Ta(cyclo[CCHCHCHCH])(CO)4 adsorbed on Si-terminated TaSi2(10-12) / RPBE//rev-vdW-DF2 (remark: the same calculation in rev-vdW-DF2 missed its lab check; the surface itself rearranges) / E_f (vs. Ta(s), CH4(g), H2O(g), H2(g)) 15.14 eV
interstitial H in a-InGaZnO4 at a reduced density of 5.24 g/cm³, mean over sites, Fermi level at the conduction band minimum, against ½H2 / r2SCAN (remark: a learned potential made the glass; not checked against measurements; some of its traps are shallow in r2SCAN, and may ionise in a larger cell) / formation energy in charge state -1 0.41 eV
BH2/Ru(10-11) / r²SCAN+rVV10//rev-vdW-DF2 (remark: the same calculation in rev-vdW-DF2 missed its lab check) / formation energy w.r.t. BH3(g) + H2(g) -2.98 eV
F on O's site in amorphous In-Ga oxide (In:Ga = 1:1), at an O site originally bonded to Ga at 1.82 Å, In at 2.03 Å, Ga at 2.11 Å, Fermi level at the conduction band minimum, against ½F2 and ½O2 / DD-PBE0 (remark: a learned potential made the glass; not checked against measurements; one site in one model; the ion has left its site, so it's more like an interstitial near a neutral vacancy; includes a lasting rearrangement of the glass) / formation energy in charge state -1 -0.27 eV
Mo(CH3NCH2)(N(CH3)2)3 adsorbed on Mo(110) precovered with 24.0 B per nm², 1.75 nm² cell / RPBE//rev-vdW-DF2 (remark: the same calculation in rev-vdW-DF2 missed its lab check on clean surfaces; the search may have missed a lower arrangement of the layer) / E_f (vs. Mo(s), CH4(g), NH3(g), H2(g)) 9.60 eV / adsorption energy penalty vs. the clean surface (positive = weaker binding) -0.32 eV
CHCH(O)CHC/Ir(111) / r²SCAN+rVV10//rev-vdW-DF2 (remark: the same calculation in rev-vdW-DF2 missed its lab check) / formation energy E_f with respect to gaseous CH4, H2O and H2 5.11 eV
interstitial Cl in amorphous In-Zn oxide (In:Zn = 5:1), mean over sites, Fermi level at the conduction band minimum, against ½Cl2 / HSE06 (relaxed in HSE06) (remark: a learned potential made the glass; not checked against measurements) / formation energy in charge state -1 -0.45 eV
RhF on AlF-precovered Rh(111) (9.9 AlF/nm²), 1.01 nm² cell / optB88-vdW//rev-vdW-DF2 (remark: the same calculation in rev-vdW-DF2 missed its lab check on clean surfaces; the layer rearranges into a higher form than its reference, and a lower one may exist; an adsorbed state may be short-lived) / formation energy with Rh(s), HF(g) and H2(g) as reference states 0.22 eV / adsorption energy penalty vs. the clean surface (positive = weaker binding) -0.70 eV
N on O's site in amorphous In-Ga-Zn oxide (In:Ga:Zn = 2:1:2), at an O site originally bonded to Zn at 2.03 Å, Zn at 2.08 Å, In at 2.11 Å, In at 2.25 Å, Fermi level at the conduction band minimum, against ½N2 and ½O2 / HISS (remark: a learned potential made the glass; not checked against measurements, and a related check on crystals missed; one site in one model) / formation energy in charge state +1 6.07 eV / formation energy in charge state -1 3.73 eV
single N-for-O substitution in an amorphous oxide with cation composition In:Ga:Zn = 2:1:3, at an O site originally bonded to Zn at 1.88 Å, Zn at 1.92 Å, In at 2.04 Å, Fermi level at the conduction band minimum, against ½N2 and ½O2 / HSE06 (remark: a learned potential made the glass; not checked against measurements, and a related check on crystals missed; one site in one model) / formation energy in charge state -1 4.33 eV
CH3CH2O/Ni(111) / rev-vdW-DF2 (remark: this method missed its lab check) / formation energy E_f with respect to gaseous CH4, H2O and H2 0.92 eV
W(C2H5)Cl5/W(110) / RPBE//rev-vdW-DF2 (remark: the same calculation in rev-vdW-DF2 missed its lab check; some starts fell apart, so it may be short-lived) / E_f (vs. W(s), CH4(g), HCl(g), H2(g)) 0.02 eV